Compound; Symmetry; System; Method; Result
InCd2SbO2; #139; -; GGA-PBEsol; "length of lattice vector a 4.340 angstrom; c lattice constant 11.74 angstrom; ρ_calc 7.411 g cm⁻³; average nearest-neighbor distance ⟨dNN⟩ 2.380 angstrom; d_min(Cd–first shell) 2.287 angstrom; longest Cd–X distance (X = first-shell neighbor) 2.287 angstrom"
ordered Zn3Mo0.5W0.5N4; #6; +1.5% biaxial (010) strain at constant perpendicular cell length; HSE06@PBE; calculated band gap 3.64 eV